With HSE06 hybrid DFT, we obtain for cubic Mn3ZnTe4 (P-43m, No. 215) a total magnetic moment per atom of 1.88 Bohr magnetons per atom. Calculations on NbV (Pm-3m) (on the lattice of NbW) with DFT (PBE) (remark: doubtful) yield a total magnetic moment per atom of 0.35 Bohr magnetons per atom. Calculations on orthorhombic Mn2CuAl (Pmmm, No. 47) (+1.5% [010]/[100] shear strain) with DFT (PBEsol) yield a total magnetic moment per atom of 1.36 Bohr magnetons per atom. Calculations on hexagonal VHI (P6_3/mmc, No. 194) with BLYP yield a total magnetic moment per atom of 1.00 Bohr magnetons per atom.